DFT results

According to rev-vdW-DF2, Ag5Ba2BiSe6 (C2/m, No. 12) has a directionally averaged hole effective mass (harmonic mean) of 0.768 m_e.